1. bare ruthenium(0001), reaction C4H9S* + NH3 → BuSH + NH2* at a full inhibitor layer of butanethiol (bound by BuSH → C4H9S* + ½ H2; 5.7 per nm²), A = 1.57 nm² per cell: r²SCAN+rVV10 dTS(H–S) of the bond formed in the reaction 1.52 Å, dTS(N–H) of the bond cleaved in the reaction 1.45 Å, S-Ru interatomic distance at the TS geometry (min. of 3 bonds broken in the reaction) 2.32 Å, longest of the 3 scissile S–Ru bond lengths in the TS geometry 2.84 Å, lower bound on the saddle-point imaginary frequency 1082 1/cm, zero-point energy correction to the transition-state energy relative to the separated reactants -0.06 eV
2. OH-terminated a-WO3 (4.1 OH/nm²) as a model for tungsten native oxide, reaction C4H9S* + H2 → BuSH + H* at a full inhibitor layer of butanethiol (bound by BuSH + OH* → C4H9S* + H2O; 4.1 per nm²), A = 1.46 nm² per cell: r²SCAN+rVV10 (remark: one patch of a glass that a learned potential made) dTS(H–S) of the bond formed in the reaction 1.68 Å, dTS(H–W) of the bond formed in the reaction 1.84 Å, H-H separation in the transition state, bond broken in the reaction 0.93 Å, dTS(S–W) of the bond cleaved in the reaction 2.70 Å, lower bound on the saddle-point imaginary frequency 237 1/cm, zero-point energy correction to the transition-state energy relative to the separated reactants 0.12 eV
3. non-crystalline HfO2 with 6.7 surface OH groups per square nanometer, reaction C4H9S* + H* → BuSH at a full inhibitor layer of butanethiol (bound by BuSH + OH* → C4H9S* + H2O; 3.3 per nm²), A = 1.19 nm² per cell: r²SCAN+rVV10 (remark: one patch of a glass that a learned potential made) dTS(H–S) of the bond formed in the reaction 1.44 Å, dTS(O–H) of the bond cleaved in the reaction 1.62 Å, shorter of the two scissile sulfur–hafnium bond distances at the transition state 2.75 Å, longer of the two scissile S–Hf bond lengths in the TS geometry 3.10 Å, lower bound on the saddle-point imaginary frequency 110 1/cm, ΔE_ZPE‡ -0.10 eV
4. amorphous Si3N4 with 4.3 NH2 and 4.3 NH per 100 Å² of surface, reaction C6H5S* + H2 → PhSH + H* at a full inhibitor layer of benzenethiol (bound by PhSH + NH2* → C6H5S* + NH3; 3.4 per nm²), A = 1.16 nm² per cell: r²SCAN+rVV10 (remark: one patch of a glass that a learned potential made; the slab has a lower form) dTS(H–S) of the bond formed in the reaction 1.69 Å, dTS(H–Si) of the bond formed in the reaction 1.73 Å, H-H separation in the transition state, bond broken in the reaction 0.97 Å, dTS(S–Si) of the bond cleaved in the reaction 2.69 Å, lower bound on the saddle-point imaginary frequency 963 1/cm, zero-point energy correction to the transition-state energy relative to the separated reactants 0.08 eV
5. bare copper(111), reaction C2H5S* + H2 → EtSH + H* at a full inhibitor layer of ethanethiol (bound by EtSH → C2H5S* + ½ H2; 6.1 per nm²), A = 1.48 nm² per cell: r²SCAN+rVV10 dTS(H–S) of the bond formed in the reaction 1.70 Å, H-H separation in the transition state, bond broken in the reaction 1.06 Å, S-Cu interatomic distance at the TS geometry (min. of 3 bonds broken in the reaction) 2.31 Å, longest of the 3 scissile S–Cu bond lengths in the TS geometry 2.85 Å, lower bound on the saddle-point imaginary frequency 974 1/cm, zero-point energy correction to the transition-state energy relative to the separated reactants 0.02 eV
6. Cu2O(100) with 5.6 bridging OH per 100 Å² (model for the native oxide on copper), reaction C4H9S* + H2 → BuSH + H* at a full inhibitor layer of butanethiol (bound by BuSH + OH* → C4H9S* + H2O; 5.6 per nm²), A = 1.43 nm² per cell: r²SCAN+rVV10 dTS(H–S) of the bond formed in the reaction 1.59 Å, dTS(H–Cu) of the bond formed in the reaction 1.48 Å, H-H separation in the transition state, bond broken in the reaction 1.23 Å, shorter of the two scissile sulfur–copper bond distances at the transition state 2.16 Å, longer of the two scissile S–Cu bond lengths in the TS geometry 3.33 Å, lower bound on the saddle-point imaginary frequency 499 1/cm